r2SCAN on r2SCAN+rVV10 geometries predicts that hexagonal 2H-WS$_{2}$ (P63/mmc) with W sites 4.17% occupied by Os (7.7×10²⁰ dopants/cm³) (layered bulk, q = 0 dopants in a periodic supercell, cell fixed at the host r2SCAN+rVV10 lattice, dopant site mm2, spin-orbit coupling not included) (remark: not checked against measurements; the valence band edge is ill-defined) has a ΔE on doping of the lowest split VBM level of -0.117 eV, a spectral weight of the lowest sublevel of the split valence band edge of 78 %, an energy shift upon doping of the second-lowest component of the split valence band maximum of 0.224 eV and a SW of the 2nd-lowest VBM sublevel of 18 %. TASK on r2SCAN geometries gives P-doped AlN (P63mc, 2.78% of N sites substituted, 1.3×10²¹ cm⁻³) (neutral dopants arranged periodically, fixed undoped r2SCAN cell, without spin-orbit interaction) (remark: not checked against measurements; the valence band edge is ill-defined) a ΔE on doping of the lowest split VBM level of -0.233 eV, a spectral weight of the lowest sublevel of the split valence band edge of 64 %, an energy shift upon doping of the second-lowest component of the split valence band maximum of 0.541 eV and a SW of the 2nd-lowest VBM sublevel of 33 %.